| Compound | Space group | System | Functional | Remark | Result | experimental value |
|---|---|---|---|---|---|---|
| WMoIrAg | #25 | (010) surface, 20.2 Å thin film | HSE06 hybrid DFT | doubtful: it includes the strain energy of another functional's geometry | surface energy 2.22 J/m2 | - |
| Cd5HgS3Te2Se | #8 | - | PET-OMAD-S (machine-learned potential) | - | formation energy -0.46 eV/atom | - |
| Nb4ZnC2P | P-6m2 | neutral P vacancy, 32-atom cell, from the pure elements | PET-MAD-S 1.6 (machine-learned potential) | - | formation energy 2.74 eV | - |
| HfPdAgIn | #216 | (110) surface, 4.7 Å thin film | r2SCAN+rVV10 | - | work function 4.23 eV | - |
| Sc3Sb2S | #164 | (11-20) surface, 5.9 Å thin film | DFT-LDA | - | work function 3.97 eV | - |
| Pd | Fm-3m | Ca substituting for Pd, 1 in 27 | r2SCAN meta-GGA | - | lattice constant a 3.930 Å; mean distance from the doped site to its 12 nearest neighbours 2.800 Å; change in volume per atom 1.816 % | - |
| Na4AgCl5 | #166 | - | DFT (PBEsol) | - | static dielectric constant 6.9 | - |
| GaSeS | P1 | neutral Se vacancy (2-fold site), 36-atom cell | HSE06 hybrid DFT | - | computed widest gap near the Fermi level 1.564 eV; computed gap between filled and empty levels 1.564 eV | - |
| HfIrCoIn | F-43m | Fe substituting for Co, 1 in 8 | DFT (PBEsol) | - | substitution energy 0.25 eV | - |
| TaNbC2 | #141 | (101) surface, 11.9 Å thin film | OFR2 | - | density of states within about 0.2 eV of the Fermi level 0.321 states/eV per atom | - |
| chalcopyrite CuGaSe2 | I-42d | Ti substituting for Ga, 1 in 8 | r2SCAN+D3(BJ)-ATM | - | computed widest gap near the Fermi level 0.396 eV; computed gap between filled and empty levels 0.396 eV | undoped CuGaSe2 (chalcopyrite, I-42d): band gap = 1.7 eV |
| BaCaLa | #129 | - | HSE06 hybrid DFT | - | computed band gap 0.00 eV | - |
| In7P6As | #1 | - | HISS | - | computed widest gap near the Fermi level 1.660 eV; computed gap between filled and empty levels 1.660 eV | - |
| Cd8S5SeTe2 | #25 | - | r2SCAN+rVV10 | - | computed widest gap near the Fermi level 0.913 eV; computed gap between filled and empty levels 0.913 eV | - |
| A15 Ta3Au | Pm-3n | In substituting for Au, 1 in 8 | HSE06 hybrid DFT | - | density of states within about 0.4 eV of the Fermi level 0.823 states/eV per atom | - |
| Ga6N3P2As | #6 | Zn dopant on a Ga site (ZnGa) (site 4 of 6), 1 of 12 replaced | DFT-LDA | doubtful: it includes the strain energy of another functional's geometry | substitution energy 0.42 eV | - |